Calculated properties

- 4H-silicon carbide, substitutional Li impurity at the Si site (LiSi), polytype 4H, quasicubic silicon lattice site, charge-neutral with 3 unpaired electrons: PBEsol (remark: from a small supercell, whose images affect the defect strongly) on-site force constant of Li along the softest direction 3.8 eV/Å², intermediate principal value of the onsite force-constant tensor Φ_ii of the lithium atom 5.2 eV/Å², on-site force constant of Li along the stiffest direction 5.3 eV/Å²
- zinc-blende indium phosphide, substitutional Li impurity at the In site (LiIn), defect charge of -2: HSE06 diagonal element of the isotropic on-site force-constant matrix of Li 3.7 eV/Å²
- α-germanium, Li at an interstitial site (Liᵢ), defect charge of +1: r²SCAN diagonal element of the isotropic on-site force-constant matrix of Li 2.9 eV/Å²